Calculated properties

Hf3Ge (P1, triclinic), Hf_i⁰ defect, 32-atom supercell | vdW-DF2 | D(E) averaged from about 0.4 eV below to about 0.4 eV above EF: 0.770 states/eV per atom
Ni7AgB4 (Amm2), far pair | HSE12s | D(E) averaged from about 0.4 eV below to about 0.4 eV above EF: 0.323 states/eV per atom